- TaTiHf4Si4 in P4/m, no. 83: PET-OMat-S (machine-learned potential) Voigt–Reuss–Hill shear modulus 98.76 GPa, E_Hill 245.1 GPa, C11 293.8 GPa, C12 89.16 GPa, C13 109.1 GPa, C33 223.4 GPa
- Y6Al2O in Fm-3m, no. 225: PBEsol Voigt–Reuss–Hill shear modulus 42.21 GPa, E_Hill 104.8 GPa, C11 115.2 GPa, C12 43.92 GPa, C44 47.28 GPa, Poisson's ratio (Voigt–Reuss–Hill average) 0.242
- Y2NS in P63/mmc, no. 194: PET-OMat-S (machine-learned potential) Voigt–Reuss–Hill shear modulus 74.36 GPa, E_Hill 183.2 GPa, C11 202.1 GPa, C12 63.52 GPa, C13 69.78 GPa, C33 216.2 GPa
- BaCuSn3 in I4mm, no. 107: PET-OMat-S (machine-learned potential) Voigt–Reuss–Hill shear modulus 16.53 GPa, E_Hill 44.37 GPa, C11 61.27 GPa, C12 46.11 GPa, C13 34.69 GPa, C33 67.97 GPa
- Mg3IrNi2In3 in P-62m, no. 189: MACE-MPA-0 (machine-learned potential) Voigt–Reuss–Hill shear modulus 32.50 GPa, E_Hill 85.39 GPa, C11 135.3 GPa, C12 60.91 GPa, C13 54.02 GPa, C33 93.07 GPa
- SrZrGe2O7 in C2, no. 5: SevenNet-l3i5 (machine-learned potential) Voigt–Reuss–Hill shear modulus 44.82 GPa, E_Hill 118.5 GPa, Poisson's ratio (Voigt–Reuss–Hill average) 0.322, polycrystalline longitudinal elastic wave velocity vl 6.124 km/s, S-wave velocity of the polycrystalline material 3.138 km/s, elastic Debye temperature θD 429.5 K
- Cd3IrAu2 in P4/mmm, no. 123: MACE-MPA-0 (machine-learned potential) (remark: doubtful: it relaxed to a cell whose proportions differ from the given one's by over 8%) Voigt–Reuss–Hill shear modulus 26.98 GPa, E_Hill 74.57 GPa, C11 136.9 GPa, C12 78.17 GPa, C13 98.94 GPa, C33 119.5 GPa
- LaIn2BiTe3S in Pm, no. 6: PBEsol Voigt–Reuss–Hill shear modulus 12.66 GPa, E_Hill 32.72 GPa, highest Γ-point phonon frequency of the simulation cell 223.8 1/cm, Poisson's ratio (Voigt–Reuss–Hill average) 0.292, polycrystalline longitudinal elastic wave velocity vl 2.602 km/s, S-wave velocity of the polycrystalline material 1.410 km/s
- InGa5AlP7 in R3m, no. 160: PET-OMat-S (machine-learned potential) Voigt–Reuss–Hill shear modulus 44.85 GPa, E_Hill 111.8 GPa, C11 138.9 GPa, C12 43.36 GPa, C13 35.32 GPa, C33 155.0 GPa
- indium niobate (InNbO4) in Cmmm, no. 65: PBEsol Voigt–Reuss–Hill shear modulus 77.02 GPa, E_Hill 202.9 GPa, Poisson's ratio (Voigt–Reuss–Hill average) 0.317, polycrystalline longitudinal elastic wave velocity vl 6.868 km/s, S-wave velocity of the polycrystalline material 3.554 km/s
- AgTlTe in Pnma, no. 62: PBEsol Voigt–Reuss–Hill shear modulus 11.90 GPa, E_Hill 32.86 GPa, Poisson's ratio (Voigt–Reuss–Hill average) 0.381, polycrystalline longitudinal elastic wave velocity vl 2.609 km/s, S-wave velocity of the polycrystalline material 1.145 km/s
- Mg6CuGa2 in P-62m, no. 189: PET-OMat-S (machine-learned potential) Voigt–Reuss–Hill shear modulus 26.69 GPa, E_Hill 67.88 GPa, C11 94.14 GPa, C12 33.18 GPa, C13 30.40 GPa, C33 73.48 GPa
- SrRhSi6 in P4/mmm, no. 123: PET-MAD-S 1.6 (machine-learned potential) Voigt–Reuss–Hill shear modulus 46.15 GPa, E_Hill 119.9 GPa, C11 165.0 GPa, C12 52.80 GPa, C13 75.85 GPa, C33 159.7 GPa
- Ta3VMo2 in P4/mmm, no. 123: MACE-MPA-0 (machine-learned potential) Voigt–Reuss–Hill shear modulus 64.85 GPa, E_Hill 178.2 GPa, C11 403.2 GPa, C12 148.4 GPa, C13 155.2 GPa, C33 395.5 GPa
- W2IrPt in P4/mmm, no. 123: PET-OMat-S (machine-learned potential) Voigt–Reuss–Hill shear modulus 161.1 GPa, E_Hill 409.6 GPa, ΔE relative to Pmm2 32.73 meV/atom, Poisson's ratio (Voigt–Reuss–Hill average) 0.271, polycrystalline longitudinal elastic wave velocity vl 5.019 km/s, S-wave velocity of the polycrystalline material 2.812 km/s
- TiTaW4 in Cmmm, no. 65: PET-OMAD-S (machine-learned potential) Voigt–Reuss–Hill shear modulus 82.24 GPa, E_Hill 220.5 GPa, Poisson's ratio (Voigt–Reuss–Hill average) 0.341, polycrystalline longitudinal elastic wave velocity vl 4.515 km/s, S-wave velocity of the polycrystalline material 2.219 km/s, elastic Debye temperature θD 294.5 K
- Al5NPAs3 in Cm, no. 8: PET-OMat-S (machine-learned potential) Voigt–Reuss–Hill shear modulus 47.49 GPa, E_Hill 119.0 GPa, highest Γ-point phonon frequency of the simulation cell 628.8 1/cm, Poisson's ratio (Voigt–Reuss–Hill average) 0.253, HV (empirical estimate) 7.171 GPa, polycrystalline longitudinal elastic wave velocity vl 6.489 km/s
- strontium thioaluminate (SrAl2S4) in I422, no. 97: PET-MAD-S 1.6+D3(BJ) (machine-learned potential) Voigt–Reuss–Hill shear modulus 27.84 GPa, E_Hill 68.64 GPa, C11 67.07 GPa, C12 24.87 GPa, C13 20.38 GPa, C33 134.0 GPa
- AgAl3P2Te2 in P-4m2, no. 115: PET-MAD-S 1.6 (machine-learned potential) Voigt–Reuss–Hill shear modulus 25.18 GPa, E_Hill 66.23 GPa, C11 104.7 GPa, C12 26.05 GPa, C13 46.54 GPa, C33 90.32 GPa
- Cs2Li2ThO4 in C2/m, no. 12: MACE-MPA-0 (machine-learned potential) Voigt–Reuss–Hill shear modulus 20.42 GPa, E_Hill 52.97 GPa, Poisson's ratio (Voigt–Reuss–Hill average) 0.297, polycrystalline longitudinal elastic wave velocity vl 3.464 km/s, S-wave velocity of the polycrystalline material 1.863 km/s, elastic Debye temperature θD 236.1 K
- Cd3Hg2S4Se in R3m, no. 160: MACE-MPA-0 (machine-learned potential) Voigt–Reuss–Hill shear modulus 14.24 GPa, E_Hill 38.80 GPa, C11 72.16 GPa, C12 37.15 GPa, C13 31.57 GPa, C33 77.64 GPa
- Sn3Si3Ge2 in Cm: PET-MAD-S 1.6 (machine-learned potential) Voigt–Reuss–Hill shear modulus 33.10 GPa, E_Hill 83.93 GPa, highest Γ-point phonon frequency of the simulation cell 358.3 1/cm, energy of mixing ΔE_mix (reference states: Si3Ge and Sn3Ge, both in space group C2/m) 97.83 meV/atom, Poisson's ratio (Voigt–Reuss–Hill average) 0.268, HV (empirical estimate) 4.998 GPa
- TiCoIrAl in Pmmm, no. 47: PET-OMat-S (machine-learned potential) Voigt–Reuss–Hill shear modulus 80.34 GPa, E_Hill 210.9 GPa, Poisson's ratio (Voigt–Reuss–Hill average) 0.312, polycrystalline longitudinal elastic wave velocity vl 5.453 km/s, S-wave velocity of the polycrystalline material 2.848 km/s, elastic Debye temperature θD 396.8 K
- Zr4Al5B3 in P-6m2: PET-OMAD-S (machine-learned potential) Voigt–Reuss–Hill shear modulus 82.89 GPa, E_Hill 205.3 GPa, highest Γ-point phonon frequency of the simulation cell 620.7 1/cm, Poisson's ratio (Voigt–Reuss–Hill average) 0.238, polycrystalline longitudinal elastic wave velocity vl 6.997 km/s, S-wave velocity of the polycrystalline material 4.101 km/s
- La2LuScO6 in P-6m2, no. 187: MACE-MPA-0 (machine-learned potential) Voigt–Reuss–Hill shear modulus 33.00 GPa, E_Hill 89.35 GPa, C11 144.9 GPa, C12 94.75 GPa, C13 44.36 GPa, C33 270.1 GPa
- Mg2Hg2SSe3 in P3m1: PBEsol Voigt–Reuss–Hill shear modulus 14.32 GPa, E_Hill 39.28 GPa, C11 72.09 GPa, C12 45.23 GPa, C13 36.82 GPa, C33 77.78 GPa
- InAlGa2Sb4 in Amm2, no. 38: PBEsol Voigt–Reuss–Hill shear modulus 26.03 GPa, E_Hill 66.28 GPa, Poisson's ratio (Voigt–Reuss–Hill average) 0.273, HV (empirical estimate) 3.930 GPa, polycrystalline longitudinal elastic wave velocity vl 3.973 km/s, S-wave velocity of the polycrystalline material 2.219 km/s
- MgHg2Zn2Se5 in I-4m2: PET-OMAD-S (machine-learned potential) Voigt–Reuss–Hill shear modulus 17.42 GPa, E_Hill 47.16 GPa, C11 83.38 GPa, C12 30.32 GPa, C13 47.09 GPa, C33 68.09 GPa
- Ge3C in R-3m, no. 166: PET-OMat-S (machine-learned potential) Voigt–Reuss–Hill shear modulus 44.28 GPa, E_Hill 109.4 GPa, C11 114.9 GPa, C12 24.64 GPa, C13 46.08 GPa, C33 180.3 GPa
- BaSrCu2 in P4/mmm, no. 123: PET-MAD-S 1.6 (machine-learned potential) Voigt–Reuss–Hill shear modulus 16.30 GPa, E_Hill 40.35 GPa, C11 48.54 GPa, C12 12.10 GPa, C13 15.60 GPa, C33 47.18 GPa
- PtZnIn2 in P63/mmc, no. 194: PET-OMAD-S (machine-learned potential) (remark: doubtful: the cell is unstable against strain in DFT) Voigt–Reuss–Hill shear modulus 7.67 GPa, E_Hill 22.45 GPa, C11 126.4 GPa, C12 121.3 GPa, C13 63.13 GPa, C33 149.7 GPa
- silver indium telluride (AgInTe2) in I-42d, no. 122: PET-OMAD-S (machine-learned potential) Voigt–Reuss–Hill shear modulus 16.17 GPa, E_Hill 42.75 GPa, C11 53.11 GPa, C12 33.37 GPa, C13 33.27 GPa, C33 53.77 GPa